First-principles data

Q: What does rev-vdW-DF2 give for the band of the symmetric C-H stretch of CH3 bonded to Si (the lower in wavenumber of 2 such; one mode per cell) at the reacting site after the step O-H* + HfCl4 → O-HfCl3* + HCl on silylated α-cristobalite SiO2(101) (OSiMe3 coverage 2.4 nm⁻², OH coverage 2.4 nm⁻²) (1.6 nm² per periodic cell) (remark: such values missed their lab check in r2SCAN+rVV10; one of several forms of this termination; the product may have lower forms)?
A: The harmonic frequency is 2893 cm⁻¹.